Compound, Symmetry, Case, Method, Remark, Result
rhombohedral HfCoGe2Si2, R3m, "-3% biaxial strain in the (11-20) plane, other dimensions held", PBE, doubtful, energy relative to the unstrained cell 31.22 meV/atom
tetragonal Mn6ZnGeC2, P4/mmm, +4.5% shear strain between [100] and [001], PET-OMat-S (machine-learned potential), -, energy relative to the unstrained cell 3.863 meV/atom; shear stress 2.463 GPa
orthorhombic CdHgSeTe, Pmm2, -1% biaxial strain in the (001) plane, revPBE+D3(BJ), -, "energy relative to the unstrained cell 0.626 meV/atom; mean in-plane stress, positive in tension -0.324 GPa"
InGaAlP3, P3m1, -2% biaxial strain in the (0001) plane, PET-OMat-S (machine-learned potential), -, "energy relative to the unstrained cell 9.109 meV/atom; mean in-plane stress, positive in tension -3.322 GPa"